{"compound": "SnAu4La", "space_group": "P6/mmm, #191", "method": "HSE", "remark": "doubtful: the k-mesh, or the interpolation on it, may be too coarse", "density of states within about 0.2 eV of the Fermi level [states/eV per atom]": 0.399}
{"compound": "Cu3AgNi", "space_group": "Imm2, #44", "system": "+3% biaxial strain in the (001) plane, other dimensions held", "method": "MS1", "density of states within about 0.2 eV of the Fermi level [states/eV per atom]": 0.476}
{"compound": "PbZnCuAgSe4", "space_group": "I-4, #82", "method": "LDA", "density of states within about 0.2 eV of the Fermi level [states/eV per atom]": 0.297}
{"compound": "In4YSr", "space_group": "I-4m2, #119", "method": "OFR2", "density of states within about 0.2 eV of the Fermi level [states/eV per atom]": 0.589}
{"compound": "Ag3Mg", "space_group": "Pmmm, #47", "method": "HISS", "density of states within about 0.2 eV of the Fermi level [states/eV per atom]": 0.236, "mean Fermi velocity [10⁵ m/s]": 12.49}
{"compound": "Mo2WTiSi4", "space_group": "Pmm2", "method": "GGA-PBEsol", "density of states within about 0.2 eV of the Fermi level [states/eV per atom]": 0.471, "shear modulus (Hill average) [GPa]": 78.12, "Young's modulus (Hill average) [GPa]": 207.1, "Poisson's ratio (Hill average)": 0.326, "longitudinal speed of sound in a polycrystal [km/s]": 6.265, "transverse speed of sound in a polycrystal [km/s]": 3.187}
{"compound": "WVP2", "space_group": "P-3m1, #164", "method": "r2SCAN-L", "density of states within about 0.2 eV of the Fermi level [states/eV per atom]": 0.476, "mean Fermi velocity [10⁵ m/s]": 3.843}
{"compound": "CaAg2La", "space_group": "Fm-3m", "system": "on the lattice of CaMg2La", "method": "HSE", "density of states within about 0.2 eV of the Fermi level [states/eV per atom]": 0.722, "mean Fermi velocity [10⁵ m/s]": 5.325}
{"compound": "ordered Hf0.5Ti0.5Zn", "space_group": "Fm-3m, #225", "method": "LDA", "density of states within about 0.2 eV of the Fermi level [states/eV per atom]": 0.307, "mean Fermi velocity [10⁵ m/s]": 3.071}
{"compound": "FeRhSrB2", "space_group": "I-4m2, #119", "method": "LDA", "density of states within about 0.2 eV of the Fermi level [states/eV per atom]": 0.658}
{"compound": "Ga2Ti2La", "space_group": "I4/mmm, #139", "method": "WC", "density of states within about 0.2 eV of the Fermi level [states/eV per atom]": 1.077, "spin polarisation near the Fermi level [%]": 7.93, "largest spin moment on one atom [μB]": 0.679}
{"compound": "PtTe", "space_group": "R-3m, #166", "system": "-1.2% uniaxial strain along [1-100]", "method": "rVV10", "density of states within about 0.2 eV of the Fermi level [states/eV per atom]": 0.514, "mean Fermi velocity [10⁵ m/s]": 7.316, "energy relative to the unstrained cell [meV/atom]": 0.868, "uniaxial stress, positive in tension [GPa]": -0.938}
{"compound": "Zn3HfIn2", "space_group": "P4/mmm, #123", "method": "HSE", "density of states within about 0.2 eV of the Fermi level [states/eV per atom]": 0.344}
{"compound": "WSi", "space_group": "P4/nmm", "system": "-1% uniaxial strain along [100]", "method": "LDA", "density of states within about 0.2 eV of the Fermi level [states/eV per atom]": 0.234, "mean Fermi velocity [10⁵ m/s]": 4.861, "energy relative to the unstrained cell [meV/atom]": 1.297, "uniaxial stress, positive in tension [GPa]": -3.133}
{"compound": "LaPdP", "space_group": "P63/mmc", "method": "HSE", "density of states within about 0.2 eV of the Fermi level [states/eV per atom]": 0.142}
{"compound": "Ta2V", "space_group": "P-3m1, #164", "method": "optB88-vdW", "density of states within about 0.2 eV of the Fermi level [states/eV per atom]": 1.562, "mean Fermi velocity [10⁵ m/s]": 3.150}